Computed values

Within DFT (r2SCAN), In3Cd2NaBa6 (space group Immm) (+2% isotropic strain within the (010) plane) is found to have a longest Na–X distance (X = first-shell neighbor) of 4.266 Å and a strain component in the direction normal to (010) of -1.856 %.